| formula | symmetry | case | functional | remark | result | experimental value |
|---|---|---|---|---|---|---|
| cubic Y₂O₃ | Ia-3, #206 | F–N defect pair (F_O–N_O), most stable geometry for each charge state | r²SCAN | its two charges lie on unlike sites or axes; not checked against measurements | ε(+1/0) − Ev 1.40 eV; linear pressure coefficient of ε(+1/0) − E_VBM -1 meV/GPa; pressure coefficient of the (+1/0) transition level relative to the conduction band, as depth below the CBM 28 meV/GPa | - |
| cubic Cu₂O | Pn-3m, #224 | Cu-site Ba (Ba_Cu) | HSE06 + a hydrogenic model with r²SCAN's band mass | spin-orbit coupling matters here, and is left out; this method missed its lab check | ε(+1/0) − Ev 1.88 eV; donor ionization energy (+1/0) 0.15 eV | - |
| substitutional defect Si_Se in an unsupported InSe sheet one monolayer thick | - | - | r²SCAN+rVV10 with spin–orbit coupling | such values missed their lab check | ε(+2/+1) − Ev -0.34 eV; Ec − ε(+2/+1) 2.39 eV; Fermi-level position of the +2/+1 charge-state transition, with the vacuum level as zero -6.58 eV; ε(+1/0) − Ev 0.13 eV; donor ionization energy (+1/0) 1.92 eV; Fermi-level position of the +1/0 charge-state transition, with the vacuum level as zero -6.11 eV | - |
| romarchite (SnO) | - | O-site Br (Br_O) | DD-RSH-CAM + a hydrogenic model with r²SCAN's band mass | an unsure finite-size correction; the host's gap may be too wide; this method missed its lab check | ε(+1/0) − Ev 0.49 eV; donor ionization energy (+1/0) 0.01 eV | - |
| monoclinic InGaZnO₄ | P2/m, #10 | Mg–O defect pair (Mg_Zn–Oᵢ), cation-ordered structure, lowest-energy configuration for each charge state | HSE06 | the pair may not be bound; not checked against measurements | ε(+1/0) − Ev 0.86 eV; linear pressure coefficient of ε(+1/0) − E_VBM -17 meV/GPa; pressure coefficient of the (+1/0) transition level relative to the conduction band, as depth below the CBM 40 meV/GPa | - |
| wurtzite GaN | P6₃mc, #186 | Ga-site Ru (Ru_Ga), total magnetization (μB): 3 for q = 0, 4 for q = -1, metastable minimum for q = 0 | HSE06 | a lower electronic state was found; the spin is unsure | acceptor ionization energy (0/-1) 2.47 eV; Ec − ε(0/-1) 0.74 eV | - |
| baddeleyite-type HfO₂ | - | Ag interstitial (Agᵢ) | G0W0 from r²SCAN + r²SCAN relaxation energies | a lower state may be missing; less sure for a partly filled d or f shell; the carriers may be the host's own; the host's gap may be too narrow; not converged with the cell's size; not checked against measurements | ε(+2/+1) − Ev 1.44 eV; ε(+1/-1) − Ev 4.93 eV | - |
| monoclinic InAl₇N₈ | Cm, #8 | Al-site Au (Au_Al), chemically ordered alloy, 4b site, 4 N neighbors, mean bond length 1.90 Å | DD-RSH-CAM | spin-orbit coupling matters here, and is left out; less sure for a partly filled d or f shell; a charge may not be stable; a lower state may be missing | ε(+2/+1) − Ev 0.24 eV; Ec − ε(+2/+1) 4.99 eV | - |
| ZrO2 | Pca21 | W on Zr's site | DD-RSH-CAM | spin-orbit coupling matters here, and is left out; less sure for a partly filled d or f shell; the carriers may be the host's own; a charge may not be stable | ε(-3/-4) − Ev 6.01 eV; Ec − ε(-3/-4) 0.46 eV | - |
| Cu_i in amorphous Ta₃N₅ | - | mean over the most stable site of each cell | PBEsol on r²SCAN geometries | not checked against measurements; a learned potential made the glass | ε(+2/+1) − Ev 0.19 eV | - |
| an adatom of Al on free-standing monolayer GaSe | - | - | rev-vdW-DF2 | such values missed their lab check | ε(+2/+1) − Ev -0.97 eV; Ec − ε(+2/+1) 2.84 eV; Fermi-level position of the +2/+1 charge-state transition, with the vacuum level as zero -6.99 eV; ε(+1/-1) − Ev 1.70 eV; Ec − ε(+1/-1) 0.16 eV; Fermi-level position of the +1/-1 charge-state transition, with the vacuum level as zero -4.32 eV | - |
| interstitial S atom inside a free-standing 2H-MoS₂ monolayer at −2% biaxial strain | - | - | dielectric-dependent range-separated hybrid r²SCAN | the same atoms are lower as another defect; such values missed their lab check | ε(+2/+1) − Ev -0.20 eV; Ec − ε(+2/+1) 3.21 eV; Fermi-level position of the +2/+1 charge-state transition, with the vacuum level as zero -6.77 eV; ε(+1/0) − Ev 1.22 eV; donor ionization energy (+1/0) 1.79 eV; Fermi-level position of the +1/0 charge-state transition, with the vacuum level as zero -5.35 eV | - |
| interstitial O in amorphous In-Ga-Zn-O with an In:Ga:Zn atomic ratio of 1:1:2 | - | at a site where it rests at charge 0 as a peroxide ion, with O bonded to Ga at 1.90 Å, In at 2.47 Å, and O bonded to Ga at 1.89 Å, Zn at 2.03 Å | r²SCAN | a learned potential made the glass; not checked against measurements, and a related check on crystals missed; one site in one model; includes a lasting rearrangement of the glass | ε(0/-2) − Ev 0.83 eV | - |
| 4H-SiC | P6₃mc, #186 | Si-site S (S_Si), most stable geometry for each charge state | DD-r²SCAN | the same atoms are lower as another defect; not checked against measurements | ε(+2/+1) − Ev 2.10 eV; linear pressure coefficient of ε(+2/+1) − E_VBM 32 meV/GPa; pressure coefficient of the (+2/+1) transition level relative to the conduction band, as depth below the CBM -29 meV/GPa | - |
| CuAu-ordered GaAlAs₂ | P-4m2, #115 | Zn interstitial (Znᵢ), chemically ordered alloy | HSE06 | a lower state may be missing; a charge may not be stable; this method missed its lab check | ε(+2/+1) − Ev 1.09 eV; Ec − ε(+2/+1) 0.75 eV; ε(+1/0) − Ev 1.28 eV; donor ionization energy (+1/0) 0.56 eV | - |
| β-Si₃N₄ | - | Si-site Sb (Sb_Si), spin-polarized, total moment 0 μB at charge state -1 and 1 μB at charge state -2 | HISS | it has rearranged away from the named sites; this method missed its lab check | ε(-1/-2) − Ev 5.71 eV; Ec − ε(-1/-2) 0.92 eV | - |
| InSb-I | - | In-site P (P_In) | r²SCAN+rVV10 with HSE06 band edges | an unsure finite-size correction; a charge may not be stable; a lower state may be missing; spin-orbit coupling matters here, and is left out; this method missed its lab check | ε(+2/+1) − Ev 0.10 eV; Ec − ε(+2/+1) 0.26 eV | - |
| zinc-blende GaAs | F-43m | Ru on Ga's site, net spin 0 μB at charge +1 and 1 μB at charge 0 | HSE06 | - | ε(+1/0) − Ev 0.60 eV; donor ionization energy (+1/0) 0.75 eV | - |
| 2H-WSe2 | P63/mmc | Cu on W's site | r²SCAN+rVV10 with HSE06 band edges | less sure for a partly filled d or f shell; this method missed its lab check | acceptor ionization energy (0/-1) 0.62 eV; Ec − ε(0/-1) 0.88 eV; ε(-1/-2) − Ev 1.16 eV; Ec − ε(-1/-2) 0.34 eV | - |
| zinc-blende ZnSe | - | Zn-site Fe (Fe_Zn) | HSE06 | less sure for a partly filled d or f shell; the host's gap may be too narrow; this method missed its lab check | ε(+1/0) − Ev 0.31 eV; donor ionization energy (+1/0) 2.12 eV | ZnSe (F-43m): defect level above the valence band 1.25 eV (for Fe, single donor (0/+)), defect level above the valence band 1.25 eV (for Fe, donor (0/+), substitutional on cation site) |
| monoclinic Al₇BN₈ | Cm, #8 | P interstitial (Pᵢ), chemically ordered alloy | HSE06 | a lower state may be missing; a charge may not be stable; the host's gap may be too narrow; this method missed its lab check | ε(+1/0) − Ev 3.03 eV; donor ionization energy (+1/0) 2.03 eV; acceptor ionization energy (0/-1) 3.13 eV; Ec − ε(0/-1) 1.93 eV | - |
| cubic In₃AlAs₄ | P-43m, #215 | Al-site Ni (Ni_Al), chemically ordered alloy | HSE06 | spin-orbit coupling matters here, and is left out; less sure for a partly filled d or f shell; this method missed its lab check | acceptor ionization energy (0/-1) 0.16 eV; Ec − ε(0/-1) 0.88 eV | - |
| zinc-blende GeSi | - | Si-site Ba (Ba_Si) | DD-RSH-CAM | not converged with the cell's size; a charge may not be stable | acceptor ionization energy (0/-1) 0.65 eV; Ec − ε(0/-1) 0.36 eV | - |
| diamond cubic Si | Fd-3m | Co on Si's site, in its lowest form at each charge | DD-r²SCAN | - | ε(-1/-2) − Ev 0.97 eV; linear pressure coefficient of ε(-1/-2) − E_VBM 10 meV/GPa; pressure coefficient of the (-1/-2) transition level relative to the conduction band, as depth below the CBM -27 meV/GPa | Si (Fd-3m): defect level below the conduction band 0.53 eV (for Co, acceptor, Co2- level) |
| YAG (Y3Al5O12) | Ia-3d | Ta on Y's site | G0W0 from r²SCAN + r²SCAN relaxation energies | spin-orbit coupling matters here, and is left out; less sure for a partly filled d or f shell; the host's gap may be too narrow; not converged with the cell's size; not checked against measurements | ε(+2/+1) − Ev 3.93 eV | - |
| Ag on Pt's site in free-standing monolayer 1T-PtS2 | - | - | r²SCAN+rVV10 | such values missed their lab check | ε(+1/0) − Ev 0.16 eV; donor ionization energy (+1/0) 1.90 eV; Fermi-level position of the +1/0 charge-state transition, with the vacuum level as zero -6.52 eV; acceptor ionization energy (0/-1) 1.38 eV; Ec − ε(0/-1) 0.68 eV; Fermi-level position of the 0/-1 charge-state transition, with the vacuum level as zero -5.30 eV | - |
| zircon-type HfSiO₄ | - | hafnium–oxygen divacancy (Vac_Hf–Vac_O), most stable geometry for each charge state | HSE06 | not checked against measurements | ε(0/-2) − Ev 1.73 eV; linear pressure coefficient of ε(0/-2) − E_VBM 11 meV/GPa; pressure coefficient of the (0/-2) transition level relative to the conduction band, as depth below the CBM 13 meV/GPa | - |
| adsorbed Ti atom (Ti_ad) on free-standing monolayer 1T-PtSe₂ | - | - | r²SCAN+rVV10 | such values missed their lab check | ε(+2/+1) − Ev -0.47 eV; Ec − ε(+2/+1) 2.04 eV; Fermi-level position of the +2/+1 charge-state transition, with the vacuum level as zero -6.42 eV | - |
| monoclinic B₄C | Cm, #8 | W interstitial (Wᵢ) | G0W0 from r²SCAN + r²SCAN relaxation energies | a lower state may be missing; spin-orbit coupling matters here, and is left out; less sure for a partly filled d or f shell; the host's gap may be too narrow; not converged with the cell's size; not checked against measurements | acceptor ionization energy (0/-1) 2.73 eV; ε(-1/-2) − Ev 3.26 eV | - |
| zinc-blende AlP | F-43m | interstitial Si | DD-RSH-CAM | a lower state may be missing; a charge may not be stable; this method missed its lab check | ε(+2/+1) − Ev 1.53 eV; Ec − ε(+2/+1) 0.96 eV; ε(+1/0) − Ev 1.64 eV; donor ionization energy (+1/0) 0.85 eV | - |
| zinc-blende BN | - | B-site Na (Na_B) | DD-RSH-CAM | - | ε(-1/-2) − Ev 2.79 eV; Ec − ε(-1/-2) 3.75 eV | - |
| cubic BAs | F-43m, #216 | B-site Sb (Sb_B) | HSE06 | - | ε(+2/+1) − Ev 0.99 eV; Ec − ε(+2/+1) 0.84 eV; ε(+1/0) − Ev 1.42 eV; donor ionization energy (+1/0) 0.41 eV | - |